Simulation summary

substitutional Ga on Ge site 3 of plane 5, with 1 Ge and 3 Si nearest neighbors, in sample 13 of an amorphous Ti₀.₅₀(Si,Ge)0.50 contact to Si₀.₅Ge₀.₅; HSE06 + spin-orbit coupling; segregation energy ΔE_seg vs. bulk: -0.267 eV; electron injection barrier shift: 0.701 eV
P dopant occupying Si site 2 in layer 2 of an amorphous Ti₀.₅₀(Si,Ge)0.50 contact to Si₀.₅Ge₀.₅ (3 Ge and 1 Si nearest neighbors, sample 11); r2SCAN (VASP, relaxed, force limit: 0.01); segregation energy ΔE_seg vs. bulk: -0.446 eV; electron injection barrier shift: -0.713 eV; extra volume due to the impurity atom: -0.604 Å³
Sn-doped a-Ti₀.₅₀Si₀.₅₀/Si contact sample 11 (dopant on Si site 1, layer 1, coordination: 3 Ti + 3 Si); PET-MAD (a learned potential, unrelaxed); segregation energy ΔE_seg vs. bulk: -0.489 eV
Sb for Si in plane 4 (site 1, with 4 Si as neighbours) at a contact of amorphous Ti0.50Si0.50 on Si, sample 14; HSE06 + spin-orbit coupling; segregation energy ΔE_seg vs. bulk: -0.422 eV; electron injection barrier shift: -0.512 eV
substitutional B on Ge site 3 of plane 4, with 3 Ge and 1 Si nearest neighbors, in sample 2 of an amorphous Ti₀.₃₃(Si,Ge)0.67 contact to Si₀.₅Ge₀.₅; HSE06 + spin-orbit coupling; segregation energy ΔE_seg vs. bulk: -0.042 eV; electron injection barrier shift: 0.796 eV
substitutional indium on silicon site 2 of the film, surrounded by 1 Ge and 3 Si atoms, in sample 7 of an amorphous Ti₀.₅₀(Si,Ge)0.50 contact to Si₀.₅Ge₀.₅; PET-MAD (a learned potential, unrelaxed); segregation energy ΔE_seg vs. bulk: -0.0409 eV
Al for Si in plane 4 (site 8, with 4 Si as neighbours) at a contact of amorphous Ti0.50Si0.50 on Si, wide sample 7; r2SCAN (VASP, relaxed, force limit: 0.01); segregation energy ΔE_seg vs. bulk: -0.599 eV; electron injection barrier shift: 0.367 eV; extra volume due to the impurity atom: 2.08 Å³
substitutional As on Si site 13 (6 Ti and 1 Si neighbors) in the film of the amorphous Ti₀.₅₀Si₀.₅₀/Si contact (sample 8); r2SCAN (VASP, relaxed); segregation energy ΔE_seg vs. bulk: -1.02 eV; electron injection barrier shift: 0.0105 eV; extra volume due to the impurity atom: 1.76 Å³
a-Ti₀.₅₀Si₀.₅₀/Si contact with Si-site S in the film (wide sample #8, site #2, neighbors 5 × Ti, 1 × Si); r2SCAN (VASP, relaxed, force limit: 0.01); segregation energy ΔE_seg vs. bulk: -3.21 eV; electron injection barrier shift: 0.0097 eV; extra volume due to the impurity atom: 1.88 Å³
substitutional C on Ge site 24 (7 Ti neighbors) in the amorphous Ti₀.₅₀(Si,Ge)0.50 contact layer on Si₀.₅Ge₀.₅ (wide sample 6); r2SCAN (VASP, relaxed); segregation energy ΔE_seg vs. bulk: -0.515 eV; electron injection barrier shift: -0.046 eV; extra volume due to the impurity atom: -13.4 Å³
B-for-Si substitution at plane 5, site 2 (4-fold coordinated by Si) in a-Ti₀.₅₀Si₀.₅₀-on-Si contact sample 1; r2SCAN (VASP, relaxed); segregation energy ΔE_seg vs. bulk: -0.509 eV; electron injection barrier shift: 0.850 eV; extra volume due to the impurity atom: -11.7 Å³
Ga for Si in plane 1 (site 3, with 4 Ti and 2 Si as neighbours) at a contact of amorphous Ti0.50Si0.50 on Si, sample 14; r2SCAN (VASP, unrelaxed); segregation energy ΔE_seg vs. bulk: -0.734 eV; electron injection barrier shift: 0.0606 eV
Se-doped a-Ti₀.₅₀Si₀.₅₀/Si contact (wide sample 1, dopant on Si site 1 in plane 2, coordination: 1 Ti + 4 Si); PET-MAD (a learned potential, unrelaxed); segregation energy ΔE_seg vs. bulk: -0.407 eV
Se-for-Ge substitution at plane 4, site 1 (4-fold coordinated by Ge) in a-Ti₀.₅₀Ge₀.₅₀-on-Ge contact sample 1; r2SCAN (VASP, relaxed); segregation energy ΔE_seg vs. bulk: -0.241 eV; electron injection barrier shift: -0.807 eV; extra volume due to the impurity atom: 8.20 Å³
Sb-doped a-Co₀.₅₀Si₀.₅₀/Si contact sample 4 (dopant on Si site 3, layer 1, coordination: 3 Co + 2 Si); r2SCAN (VASP, relaxed); segregation energy ΔE_seg vs. bulk: -0.561 eV; electron injection barrier shift: -0.177 eV; extra volume due to the impurity atom: 6.06 Å³
wide sample 10 of the a-Ti₀.₅₀(Si,Ge)0.50/Si₀.₅Ge₀.₅ contact stack with one Si atom of the amorphous film (site 6, adjacent to 4 Ti and 2 Si) replaced by Se; PET-MAD (a learned potential, unrelaxed); segregation energy ΔE_seg vs. bulk: -2.11 eV
sulfur dopant occupying germanium site 3 in atomic plane 3, surrounded by 1 Ti, 1 Ge and 2 Si atoms, in sample 3 of the interface between Si₀.₅Ge₀.₅ and amorphous Ti₀.₆₂(Si,Ge)0.38; HSE06 + spin-orbit coupling; segregation energy ΔE_seg vs. bulk: -2.40 eV; electron injection barrier shift: -0.514 eV
substitutional In on Si site 11 (7 Ti and 2 Si neighbors) in the film of the amorphous Ti₀.₅₀Si₀.₅₀/Si contact (sample 7); r2SCAN (VASP, relaxed, spin orbit: False); segregation energy ΔE_seg vs. bulk: -0.268 eV; electron injection barrier shift: -0.0214 eV; extra volume due to the impurity atom: 6.39 Å³
substitutional Sb on Ge site 3 with 1 Ti and 3 Si neighbors in layer 1 of the Si₀.₅Ge₀.₅/amorphous Ti₀.₅₀(Si,Ge)0.50 interface (sample 21); r2SCAN (VASP, relaxed, spin orbit: False); segregation energy ΔE_seg vs. bulk: -0.918 eV; electron injection barrier shift: 0.0743 eV; extra volume due to the impurity atom: 15.8 Å³
As for Ge in plane 3 (site 1, with 4 Ge as neighbours) at a contact of amorphous Ti0.50Ge0.50 on Ge, sample 2; r2SCAN (our DFT code, on VASP's structure); segregation energy ΔE_seg vs. bulk: -0.472 eV; electron injection barrier shift: -0.374 eV
As-doped a-Ti₀.₃₃(Si,Ge)0.67/Si₀.₅Ge₀.₅ contact (sample 2, dopant on Ge site 5 of the film, next to 5 Ti, 1 Ge and 1 Si); r2SCAN (VASP, relaxed); segregation energy ΔE_seg vs. bulk: -1.14 eV; electron injection barrier shift: -0.0202 eV; extra volume due to the impurity atom: 0.935 Å³
antimony atom replacing germanium at site 4 (atomic plane 3, 4 Si in the first coordination shell) in sample 2 of the junction between Si₀.₅Ge₀.₅ and amorphous Ni₀.₅₀(Si,Ge)0.50; HSE06 + spin-orbit coupling; segregation energy ΔE_seg vs. bulk: -0.834 eV; electron injection barrier shift: -0.609 eV
Al-for-Si substitution at plane 4, site 1 (4-fold coordinated by Si) in a-Co₀.₅₀Si₀.₅₀-on-Si contact sample 1; HSE06 + spin-orbit coupling; segregation energy ΔE_seg vs. bulk: -0.401 eV; electron injection barrier shift: 0.436 eV
P-for-Si substitution at plane 3, site 4 (4-fold coordinated by Si) in a-Ti₀.₅₀Si₀.₅₀-on-Si contact sample 14; r2SCAN (VASP, relaxed); segregation energy ΔE_seg vs. bulk: -0.751 eV; electron injection barrier shift: -0.0891 eV; extra volume due to the impurity atom: 1.59 Å³
Se-doped a-Co₀.₅₀Si₀.₅₀/Si contact sample 1 (dopant on Si site 1, layer 2, coordination: 1 Co + 4 Si); r2SCAN (VASP, relaxed); segregation energy ΔE_seg vs. bulk: -1.52 eV; electron injection barrier shift: -0.157 eV; extra volume due to the impurity atom: -0.175 Å³
substitutional tin dopant at the a-Ti₀.₅₀(Si,Ge)0.50-on-Si₀.₅Ge₀.₅ contact (wide sample 1, atomic layer 2, Si site 1, neighbouring atoms: 3 Ge and 1 Si); PET-MAD (a learned potential, unrelaxed); segregation energy ΔE_seg vs. bulk: -0.00391 eV
As dopant occupying Si site 2 in layer 5 of an amorphous Ni₀.₅₀(Si,Ge)0.50 contact to Si₀.₅Ge₀.₅ (3 Ge and 1 Si nearest neighbors, sample 4); HSE06 + spin-orbit coupling; segregation energy ΔE_seg vs. bulk: -0.726 eV; electron injection barrier shift: -1.07 eV
P-for-Si substitution at plane 5, site 1 (4-fold coordinated by Si) in a-Co₀.₅₀Si₀.₅₀-on-Si contact sample 1; r2SCAN (our DFT code, unrelaxed, k points: 4); segregation energy ΔE_seg vs. bulk: -0.587 eV; electron injection barrier shift: -0.854 eV
Ga-for-Si substitution at plane 2, site 3 (4-fold coordinated by Si) in a-Ni₀.₅₀Si₀.₅₀-on-Si contact sample 4; HSE06 + spin-orbit coupling; segregation energy ΔE_seg vs. bulk: -0.385 eV; electron injection barrier shift: 0.264 eV
tin atom replacing germanium at site 4 (atomic plane 3, 4 Si in the first coordination shell) in sample 2 of the junction between Si₀.₅Ge₀.₅ and amorphous Ni₀.₅₀(Si,Ge)0.50; PET-MAD (a learned potential, unrelaxed); segregation energy ΔE_seg vs. bulk: -0.168 eV